DFT results

CoSn2O5 [Cmcm] (at 300 K) was studied in r2SCAN+U, where its cubic anharmonicity of the forces at classical thermal amplitudes as a percentage of the harmonic term equals 14, its four-phonon scattering as a percentage of all scattering of heat-carrying phonons equals 11 and its coherence contribution to lattice thermal conductivity in percent equals 5.